Calculated properties

1. the reaction Rh(EtCp)(chd)* → Rh(cyclo[CH2CHCHCHCHCH])(EtCp)* + H* on Rh(100), chd: 1,3-cyclohexadiene: rev-vdW-DF2 (remark: a lower path, on which other bonds change too, may exist) length of the breaking C-H bond in the transition state 1.42 angstrom, ν$_{imag}$ of the transition state (magnitude, slab frozen) 749 cm^-1, net Bader charge on the adsorbate in the activated complex 0.07 e, E$_{ZPE}$(TS) − E$_{ZPE}$(IS) -0.12 eV
2. bond-breaking step CH$_{3}$CH$_{2}$I* → CH$_{3}$CHI* + H* on chlorine-precovered ruthenium (0001), 5.9 Cl nm⁻², 1.02 nm² cell: rev-vdW-DF2 (remark: the barrier may be too high, as the path starts above the reactants' lowest state) length of the breaking C-H bond in the transition state 1.52 angstrom, ν$_{imag}$ of the transition state (magnitude, slab frozen) 948 cm^-1, net Bader charge on the adsorbate in the activated complex 0.06 e, E$_{ZPE}$(TS) − E$_{ZPE}$(IS) -0.18 eV
3. bond-breaking step HCHO* → HCO* + hydrogen adatom on iridium (111) with a preadsorbed CH$_{2}$CHCH$_{2}$ density of 2.9 nm⁻², 1.03 nm² cell: rev-vdW-DF2 (remark: the saddle is mainly another motion than the bond's breaking) length of the breaking C-H bond in the transition state 1.17 angstrom, ν$_{imag}$ of the transition state (magnitude, slab frozen) 140 cm^-1, net Bader charge on the adsorbate in the activated complex -0.50 e, E$_{ZPE}$(TS) − E$_{ZPE}$(IS) -0.06 eV
4. the reaction CH3CH2I* → CH2CH2I* + H* on Mo(110) precovered with 5.3 Br per nm², 1.12 nm² cell: rev-vdW-DF2 (remark: the layer rearranges into a higher form than its reference, and a lower one may exist; the saddle is mainly another motion than the bond's breaking; further bonds break past the saddle) length of the breaking C-H bond in the transition state 1.17 angstrom, ν$_{imag}$ of the transition state (magnitude, slab frozen) 74 cm^-1, net Bader charge on the adsorbate in the activated complex -0.28 e, E$_{ZPE}$(TS) − E$_{ZPE}$(IS) -0.10 eV
5. the reaction CH2C* → CHC* + H* on Al/Ru-terminated RuAl(110): rev-vdW-DF2 length of the breaking C-H bond in the transition state 1.54 angstrom, ν$_{imag}$ of the transition state (magnitude, slab frozen) 788 cm^-1, net Bader charge on the adsorbate in the activated complex -0.67 e, E$_{ZPE}$(TS) − E$_{ZPE}$(IS) -0.15 eV
6. CH$_{3}$NCHCCH$_{2}$* dissociating to CH$_{2}$CCHNCH$_{2}$* + H* on Al/Cu-terminated θ-CuAl$_{2}$(101): rev-vdW-DF2 length of the breaking C-H bond in the transition state 1.82 angstrom, ν$_{imag}$ of the transition state (magnitude, slab frozen) 682 cm^-1, net Bader charge on the adsorbate in the activated complex -1.94 e, E$_{ZPE}$(TS) − E$_{ZPE}$(IS) -0.18 eV
7. reaction NiCp(NO)* → Ni(cyclo[CCHCHCHCH])(NO)* + H* on Si-terminated NiSi2(111) precovered with 2.6 N(CH3)2 per nm², 1.15 nm² cell: rev-vdW-DF2 (remark: the barrier may be too low, as DFT didn't follow the whole path) length of the breaking C-H bond in the transition state 1.43 angstrom, ν$_{imag}$ of the transition state (magnitude, slab frozen) 582 cm^-1, net Bader charge on the adsorbate in the activated complex -2.26 e, E$_{ZPE}$(TS) − E$_{ZPE}$(IS) -0.16 eV
8. elementary step CH$_{2}$CHCH* + O* → CH$_{2}$CHC* + OH* on Pt(111): rev-vdW-DF2 length of the breaking C-H bond in the transition state 1.36 angstrom, H···O distance in the TS geometry (bond making) 1.29 angstrom, ν$_{imag}$ of the transition state (magnitude, slab frozen) 1581 cm^-1, net Bader charge on the adsorbate in the activated complex -0.63 e, E$_{ZPE}$(TS) − E$_{ZPE}$(IS) -0.15 eV